formula  space group  case  functional  result
ZrTi4Co  P4/mmm  point defect W_Zr, site fraction 1/4  MACE-MPA-0 (machine-learned potential)  substitutional energy 0.74 eV
Hf2Pt2Se3Te5  Cm  -  HSE12s  electronic DOS in a window of about ±0.4 eV centered on the Fermi energy 0.117 states/eV per atom
Cu2Sn3 (0001) surface  R-3c  7.9 Å thick  r²SCAN  electron work function 3.97 eV
Zr4CuGa (101) surface  P4/mcc  8.1 Å thick  r²SCAN  mean distance to the closest neighbouring atom 2.721 Å; film thickness measured between the outermost atomic centers 6.720 Å; shortest interatomic distance 2.531 Å
Ti4BiN2S  P-6m2  -  PBEsol  volume per atom 13.4 Å³/atom
KFeAgF6 (100) surface  C2  5.9 Å thick  PBEsol  largest local magnetic moment (spin contribution) 3.496 μ_B
AsNO  Cc  -  MACE-MPA-0 (machine-learned potential)  K0 26 GPa
In3SeF7  P3m1  -  rev-vdW-DF2  lattice parameter a 6.885 Å; unit cell dimension c 5.578 Å; crystal density 4.035 g cm⁻³; mean distance to the closest neighbouring atom 2.190 Å; average distance between Se and its 3 nearest neighbours 2.612 Å
Sn2HfF8  -  point defect Ga_Sn in a sheet, site fraction 1/8  PET-OMat-S (machine-learned potential)  substitutional energy 1.37 eV
Ti4ZnGe7  I-4m2  point defect Si_Ge (site 3 of 5), doped with 14.3% silicon  LDA  electronic DOS in a window of about ±0.4 eV centered on the Fermi energy 0.397 states/eV per atom
Ti4AlN3  P63/mmc  point defect In_Al, doped with 12.5% indium  HSE06  calculated energy gap between occupied and unoccupied states 0.000 eV
CsCl-type RhIn  -  point defect Hf_Rh, site fraction 1/16  r²SCAN  lattice parameter a 3.227 Å; average distance from the dopant site to its 8 nearest neighbors 2.925 Å; per-atom volume change ΔV/V0 2.149 %
Ca2CuO3  Immm  -  r²SCAN  electronic DOS in a window of about ±0.4 eV centered on the Fermi energy 0.127 states/eV per atom
Nb2VC2  -  thin film exposing the (001) face, thickness ≈ 11 Å, indices referred to the ordered cell, W substituted for the outermost V  PBEsol  mean distance to the closest neighbouring atom 2.025 Å; height difference Δz between the highest and lowest atoms 9.766 Å; first-neighbor distance from a substitutional site to the film's host atoms 1.936 Å
KNO2 (010) surface  P21/c  14.3 Å thick  PBEsol  calculated Eg^dir 2.280 eV
MgCd2HgTe4  Amm2  -  LDA  calculated widest gap in the density of states around EF 0.306 eV; calculated energy gap between occupied and unoccupied states 0.306 eV